[PET-MAD-S 1.6+D3(BJ) (machine-learned potential)] trigonal CdZnCl₃Br [#156] (remark: doubtful: the cell and its end members may not have kept one structure): energy of mixing ΔE_mix (reference states: Cd₂Cl₃Br and Zn₂Cl₃Br, both in space group P3m1) = 14.1 meV atom⁻¹